DFT results

Calculations on the (100) surface of YSc2N3 (P4/nmm) (8.2 Å film) with hybrid DFT (HSE06) yield an ionization potential of 3.14 eV.
Calculations on N substituting for S (site 4 of 5) in Sn2Mo2S7Te (Cm) (1 in 28) with optB88-vdW (remark: doubtful: it includes the strain energy of another functional's geometry) yield a substitution energy E$_{sub}$ of 1.25 eV.